crystal & space group & system & method & calculated E_g [eV] \\
\hline
Cr2C & R-3m, No. 166 & - & HSE03 & 0.0 \\
WMoIrAg & - & (001) film, about 10 Å thick (on the ordered crystal's own axes), with Ta for the outermost Mo & HISS+SOC & 0.0 \\